CaBaP [P4/nmm] | mBEEF | calculated band gap Eg: 0.00 eV
CdMg3O4 [R-3m] | r2SCAN | calculated band gap Eg: 2.87 eV